amorphous InGaZnO<sub>4</sub> quenched at 3 K/ps, 24 Zn atoms, defect-free quenched configuration #2; r²SCAN with semicore states (remark: such values missed their lab check; a learned potential made the glass); avg. ⁶⁷Zn QCC magnitude (C_Q, all sites) 21.3 MHz; mean absolute ⁶⁷Zn quadrupolar coupling constant C_Q over the 20 sites coordinated by 4 O atoms 20.7 MHz; mean absolute ⁶⁷Zn quadrupolar coupling constant C_Q over the 4 sites coordinated by 5 O atoms 24.6 MHz